We ran PET-OMat-S (machine-learned potential) on Mg₄RuAg₃ [No. 123] and found that its lowest optical phonon frequency at Γ (imaginary shown as negative) is 62.42 cm⁻¹.